Calculated properties

| Formula | Space group | Functional | Remark | Result |
|---|---|---|---|---|
| RaCa6O(PO4)4 | R-3m | r²SCAN + SOC | - | energy separation of the spin-split valence bands 0.00 meV; VB spin-splitting coefficient α 0.00 eV Å; spin splitting ΔCB 0.00 meV; spin-splitting parameter α of the conduction band 0.00 eV Å |
| monoclinic Ca4SnSe5 | C2/m, monoclinic | r²SCAN+rVV10 | - | enthalpy of formation -1.94 eV/atom |
| Co2Pd | P-3m1 | DFT (r2SCAN) | metallic, and in good metals electrons carry most of the heat | bulk modulus divided by modulus of rigidity 2.36; longitudinal speed of sound 5.64 km/s; transverse elastic wave velocity vt 2.94 km/s; mean sound velocity vm 3.29 km/s; Debye temp. 424 K; theoretical minimum κL 1.2 W/m-K |
| orthorhombic LaAm3N4 | Cmmm, orthorhombic | DFT (r2SCAN) | - | mean atomic volume 16.3 A^3/atom |
| C10H22Cl2N2O4 | P-1 | r²SCAN+rVV10 | - | average electron effective mass 2.70 m_e |
| tetragonal SrPd4Sn6 | I-42m, tetragonal | DFT (r2SCAN) | - | mean atomic volume 22.9 A^3/atom |
| rhombohedral SrRhPd2Ga4 | R-3m, rhombohedral | DFT (r2SCAN) | - | volume-normalized absorption cross section of a small nanosphere in water (400–700 nm) 24 μm²/μm³; volume-normalized absorption cross section of a small nanosphere in water (700–1350 nm) 6.0 μm²/μm³ |
| Rb3IrF7 | Cm | DFT (r2SCAN) | - | theoretical smallest valence-to-conduction band separation at the same k-point 0.64 eV |
| monoclinic Ba8AuGa2 | C2/m, monoclinic | DFT (r2SCAN) | - | electric field gradient (EFG) Vzz at gallium nuclei -3.95 ×10²¹ V/m²; ηQ(Ga) 0.69; absolute value of the nuclear quadrupole coupling constant of gallium 16.3 MHz; position of the highest-frequency peak in the gallium NQR spectrum 8.80 MHz |
| Y6Co2Te | Immm | DFT (r2SCAN) | - | total magnetic moment per atom 0.00 Bohr magnetons per atom |
| orthorhombic LaPt2Cu3 | Cmmm, orthorhombic | DFT (r2SCAN) | - | ρλ along the worst axis 27.8 ×10⁻¹⁶ Ω m² |
| monoclinic MgSi16O32 | P2/m, monoclinic | r²SCAN shifted to the HSE06 gap | - | photon energy at which the direct absorption coefficient reaches 1 μm⁻¹ 3.30 eV; theoretical optical absorption onset relative to Eg 0.05 eV; photon energy at which the direct absorption coefficient reaches 10 μm⁻¹ 3.37 eV; linear absorption coefficient (direct transitions, 589 nm) 0.00 per μm; photovoltaic efficiency limit of a 0.5 μm film from direct optical transitions 2.2 % |